Computed values

According to DFT-PBEsol, α-cristobalite silicon(IV) oxide has a relative total energy (P1 phase taken as zero) of -35.66 meV atom⁻¹.